DFT results

We ran r²SCAN+rVV10 on rescaled rev-vdW-DF2 geometries on a single Mo_Si defect 4.6 Å beneath the Si-terminated NiSi$_2$(111) surface (Mo moves off-site on relaxation) (remark: the same calculation in rev-vdW-DF2 missed its lab check on pure metals) and found that its substitution energy of Mo for Si relative to bulk Mo and bulk Si is 1.10 eV.

When Si-terminated CoSi$_2$(111) with one Co atom 0.7 Å below the surface replaced by Mg (Mg moves off-site on relaxation) is calculated with rev-vdW-DF2 (remark: this method missed its lab check on pure metals; the thin clean slab is slightly more stable with its upper planes slid), the E$_{sub}$ (Mg from Mg(s), Co to FM Co(s)) is 1.11 eV.

When a substitutional Ta atom in the top layer of Ir(100) is calculated with r²SCAN+rVV10 on rescaled rev-vdW-DF2 geometries (remark: the same calculation in rev-vdW-DF2 missed its lab check on pure metals; the real surface reconstructs, unlike this one), the substitution energy of Ta for Ir relative to bulk Ta and bulk Ir is -1.75 eV and the segregation energy ΔE$_{seg}$ referenced to a like site 3.8 Å beneath the surface (negative values favour this site) is 0.29 eV.

When a substitutional Cu atom in the top layer of Ru(0001) is calculated with r²SCAN+rVV10 on rescaled rev-vdW-DF2 geometries (remark: the same calculation in rev-vdW-DF2 missed its lab check on pure metals), the substitution energy of Cu for Ru relative to bulk Cu and bulk Ru is 0.04 eV and the segregation energy ΔE$_{seg}$ referenced to a like site 4.2 Å beneath the surface (negative values favour this site) is -0.79 eV.

When O in place of one N atom 0.8 Å below the N-terminated ε-TaN(10-11) surface is calculated with BEEF-vdW on rescaled rev-vdW-DF2 geometries (remark: the same calculation in rev-vdW-DF2 missed its lab check on pure metals), the substitution energy (O taken from gaseous H2O minus H2, N returned to gaseous NH3 minus 3/2 H2) is -0.29 eV and the segregation energy ΔE$_{seg}$ referenced to a like site 4.8 Å beneath the surface (negative values favour this site) is -0.82 eV.

When Si-terminated tetragonal MoSi$_2$(112) with one Mo atom 1.1 Å below the surface replaced by Al is calculated with r²SCAN+rVV10 on rescaled rev-vdW-DF2 geometries (remark: the same calculation in rev-vdW-DF2 missed its lab check on pure metals), the substitution energy of Al for Mo relative to bulk Al and bulk Mo is 2.83 eV and the segregation energy ΔE$_{seg}$ referenced to a like site 5.0 Å beneath the surface (negative values favour this site) is -0.31 eV.

We ran BEEF-vdW on rescaled rev-vdW-DF2 geometries on Zr in place of one Mo atom 4.4 Å below the Mo(110) surface (remark: the same calculation in rev-vdW-DF2 missed its lab check on pure metals) and found that its substitution energy of Zr for Mo relative to bulk Zr and bulk Mo is -0.23 eV.

When Sb in place of one Rh atom 2.2 Å below the stepped Rh(211) surface is calculated with BEEF-vdW on rescaled rev-vdW-DF2 geometries (remark: the same calculation in rev-vdW-DF2 missed its lab check on pure metals), the formation energy of substitutional Sb at the Rh site relative to SbH$_3$(g) − 3/2 H$_2$(g) and Rh(s) is -2.06 eV and the segregation energy ΔE$_{seg}$ referenced to a like site 4.5 Å beneath the surface (negative values favour this site) is -0.38 eV.

When substitutional Si at a site 3.6 Å below the Cu(100) surface is calculated with BEEF-vdW on rescaled rev-vdW-DF2 geometries (remark: the same calculation in rev-vdW-DF2 missed its lab check on pure metals), the substitution energy of Si for Cu relative to bulk Si and bulk Cu is -0.20 eV and the segregation energy ΔE$_{seg}$ referenced to a like site 5.4 Å beneath the surface (negative values favour this site) is 0.00 eV.

When one magnesium atom incorporated in delta-phase Ni$_2$Si at the silicon lattice site 3.1 Å below the (100) surface terminated by nickel (cell edges b₀ < a₀ < c₀) is calculated with rev-vdW-DF2 (remark: this method missed its lab check on pure metals; the clean slab may be magnetic), the substitution energy of Mg for Si relative to bulk Mg and bulk Si is 1.52 eV.

When Ti in place of one Ni atom 4.2 Å below the Al/Ni-terminated NiAl(110) surface is calculated with BEEF-vdW on rescaled rev-vdW-DF2 geometries (remark: the same calculation in rev-vdW-DF2 missed its lab check on pure metals), the E$_{sub}$ (Ti from Ti(s), Ni to FM Ni(s)) is 1.58 eV.

We ran BEEF-vdW on rescaled rev-vdW-DF2 geometries on a single P_Al defect 2.8 Å beneath the Al-terminated RuAl(100) surface (remark: the same calculation in rev-vdW-DF2 missed its lab check on pure metals) and found that its formation energy of substitutional P at the Al site relative to PH$_3$(g) − 3/2 H$_2$(g) and Al(s) is 0.19 eV and its segregation energy ΔE$_{seg}$ referenced to a like site 5.8 Å beneath the surface (negative values favour this site) is 0.38 eV.